Compound & System & Method & Remark & Energy of solution of silicon from α-cristobalite, releasing monoclinic ZrO$_2$ [eV per Si] \\
\hline
isolated slab with 6 metal-atom layers built from bulk P21/c ZrO$_2$ in the (-111) orientation & 2×1 cell with bare faces: 1 Si substituted for Zr, 89 Å² cell, dopant layer = 2nd cation layer from the surface & one-shot HSE06 on r²SCAN+rVV10 orbitals and geometries & not checked against measurements & 2.132 \\